Q: What does MACE-MPA-0 (machine-learned potential) give for Al$_2$Au$_2$Y (I4/mmm)?
A: The volume is 20 Å³ per atom.

Task: estimate the LDA result for SnGeTe2S2 (C2).
Answer: volume 29 Å³ per atom

Task: estimate the HISS result for Sc6As5Se (C2/m).
Answer: volume 20 Å³ per atom

Q: What does r2SCAN+D3(BJ) give for GaMg$_8$ (I4/mmm)?
A: The volume is 21 Å³ per atom.